[VASP (HSE06 on PBE+U geometries)] Ga31In5N36 containing calcium as an impurity: E_t − E_v = 0.6945 eV, log₁₀ of the hole capture coefficient C_p = -5.71 cm³/s, temperature of the DLTS peak = 300 K, PL emission energy = 1.54 eV